PBE0-D3(BJ)//ωB97X-D3(BJ) gives the gas-phase dissociative ionization e⁻ + PMe2(NEt2) → PMe2⁺ + NEt2 + 2 e⁻ (remark: not checked against measurements) a 0 K thermochemical limit for the reaction of 10.73 eV. rev-vdW-DF2//r2SCAN+rVV10 gives SiH<sub>4</sub> on the clean rutile TiO<sub>2</sub>(110) surface (molecularly adsorbed at 0.87 per nm²) (remark: not checked against measurements; depends on the slab's thickness; at best metastable, as a reacted form is lower in r2SCAN+rVV10) an adsorption energy E<sub>ads</sub> (negative = exothermic) of -0.40 eV. PBEsol ΔSCF on r2SCAN+rVV10 geometries predicts that a surface Hf atom (bonded to 6 O, and to O of the adsorbate; 1.8 Å below the adsorbate-free surface's top heavy atom) beside intact adsorbed H2O on hydroxylated monoclinic HfO2(-111), with 2.3 terminal OH and 2.3 bridging OH per nm² (coverage 0.76 per nm²) (remark: its lab check passed, but had no case like this; less sure for a transition metal in a compound) has a Hf 4f7/2 CLS relative to the substrate component of 0.15 eV. HSE06-D3(BJ)//r2SCAN+rVV10 predicts that the reaction SiH2Cl2(g) → SiHCl2* + H* (dissociative adsorption) at the two atoms of one dimer (bare Si and bare Si) on clean Si(001)-(2×1) with a single substitutional Ge in the top layer, at the nearest equivalent site not directly bonded to the reaction site (in-plane supercell area 2.36 nm²) (remark: not checked against measurements) has an adsorption energy before reaction (negative if bound) of -0.65 eV and an energy of reaction, from isolated reactants to product of -2.49 eV. HSE06 gives H_i defect in amorphous In-Zn oxide, cation ratio In:Zn = 1:1 (5 sites averaged, 2 Zn around the site) (remark: a learned potential made the glass; not checked against measurements; in r2SCAN it would probably ionise first at some sites; a larger cell would probably lower r2SCAN's barrier at some sites) a lowest single-jump barrier, M–H → M′–H, charge -1 of 0.48 eV. transition-state theory on rev-vdW-DF2//r2SCAN+rVV10 gives the reaction Ru(dmbd)(CO)3 → Ru(dmbd)(CO)2* + CO (Ru(dmbd)(CO)3 = tricarbonyl(2,3-dimethylbutadiene)ruthenium) on amorphous Ta<sub>2</sub>O<sub>5</sub> film surface with an areal OH density of 4.7/nm² (supercell area 1.27 nm², p<sub>gas</sub> = 10 Pa) (remark: this method missed its lab check on sticking probabilities; one patch of a glass that a learned potential made; other bonds change too; the slab has a lower form) an Arrhenius activation energy of the reaction from the adsorbed state at 250 °C of 1.75 eV, a log k (base 10, k in s⁻¹) for the surface reaction from the adsorbed state at 250 °C of -3.4, a log k<sub>b</sub> (base 10, backward reaction, s⁻¹) at 250 °C of 7.2 and a log10 of the reaction probability per impingement at T = 250 °C of -13.4. transition-state theory on rev-vdW-DF2//r2SCAN+rVV10 predicts that the reaction MoCl5 → MoCl4* + Cl* at a full inhibitor layer of trimethoxy(phenyl)silane (bound by SiPh(OMe)3 → SiC8H11O2* + CH3O*; 1.1 per nm²), less one molecule per cell, on bare (100) face of TiN (supercell area 1.78 nm², p<sub>gas</sub> = 10 Pa) (remark: not checked against measurements; the product can fall back, so it assumes a further step that takes 1 s; with estimated vibrations) has a log10 of the net rate per site in s⁻¹ at 250 °C, ignoring competing reactions of 2.3, a log10 of the net rate per site in s⁻¹ at 400 °C, ignoring competing reactions of 1.9 and a log10 of the net rate per site in s⁻¹ at 550 °C, ignoring competing reactions of 1.7. TASK on r2SCAN geometries predicts that bulk InAs (F-43m) in which 1.56% of the indium sites are occupied by zinc (impurity density 2.8×10²⁰ cm⁻³) (without spin-orbit coupling, r2SCAN+rVV10 cell size and shape kept as before doping, periodically spaced neutral dopants) (remark: the same calculation in HSE06 missed its lab check) has a theoretical doping-induced band gap change between the host-like band edges of -0.004 eV. HSE06 predicts that an O<sub>Si</sub> center in B20 ruthenium monosilicide has a nearest-neighbour distance d<sub>NN</sub> of O (neighbour: Ru), charge 0 of 1.99 Å and a displacement of O from the lattice site in charge state 0 of 0.51 Å. PBEsol predicts that the Σ3 (110) twist grain boundary in fcc Cu (remark: the same calculation in r2SCAN missed its lab check; a lower structure may exist) has a grain boundary formation energy of 0.820 J/m2. r2SCAN gives a Si vacancy near the interface of nitrided SiO2 on 4H-SiC(11-20) (2.2 Å on the 4H-SiC side of interface 1) (remark: one site in one model; a nearby site is lower; a lower state of another sort isn't counted; the same calculation in HSE06 missed its lab check) a (-2/-3) charge transition level above the VBM of 4H-SiC of 2.58 eV. transition-state theory on r2SCAN+rVV10 predicts that the reaction Ru(EtCp)* + H2 → RuH* + EtCpH on hydroxylated monoclinic ZrO2(-111), with 4.5 bridging OH per nm², carrying the product of O-H* + Ru(EtCp)2 → O-Ru(EtCp)* + EtCpH (supercell area 1.33 nm², p<sub>gas</sub> = 10 Pa) (remark: not checked against measurements; a lower path may exist; the precursor's own reaction is doubtful) has an Arrhenius activation energy of the reaction from the adsorbed state at 250 °C of 1.27 eV, a lg(A/s⁻¹) for the forward reaction of the adsorbed reactant, T = 250 °C of 12.9, a log k (base 10, k in s⁻¹) for the surface reaction from the adsorbed state at 250 °C of 0.7, a log k<sub>b</sub> (base 10, backward reaction, s⁻¹) at 250 °C of 1.6 and a log10 of the site-normalized forward reaction rate in s⁻¹ at 250 °C, treating the reaction as irreversible of -8.6. PBEsol gives the (2 2 -1) free surface of nickel monoaluminide (NiAl) (Pm-3m) (unreconstructed stepped surface with (110) terraces, edge termination favoured by PBEsol at midpoint chemical potentials, minimum coordination number 7 (on Al), Al-enriched by 0.5 atoms per period vs. bulk and terraces) (remark: not checked against measurements) a specific surface energy (chemical potentials midway between the pure elements' limits) of 2.04 J/m2. PBE0-D3(BJ)//ωB97X-D3(BJ) predicts that the gas-phase dissociative ionization e⁻ + SiHClBr → SiHCl + Br⁺ + 2 e⁻ (remark: not checked against measurements) has a 0 K thermochemical limit for the reaction of 14.61 eV. r2SCAN with HSE06 band edges gives B on O's site in HfZrO4 (P21) (an ordered alloy, on the 2a site with 2 Zr + 1 Hf + 1 O neighbours at a mean 2.21 Å) (remark: the host's gap may be too narrow) an E(-/3-) - E<sub>VBM</sub> of 4.55 eV and an E<sub>CBM</sub> - E(-/3-) of 1.15 eV. transition-state theory on HSE06-D3(BJ)//r2SCAN+rVV10 gives the reaction O-H* + SiH2I2 → O-SiHI2* + H2 (first ligand exchange) on α-cristobalite SiO2(101) with 4.9 single silanols per nm² (1.63 nm² cell) (remark: r2SCAN+rVV10 missed its lab check on barriers) a log10(k/s⁻¹) from the adsorbed state at 300 °C of -1.0 and a log10(k/s⁻¹) from the adsorbed state at 400 °C of 0.9.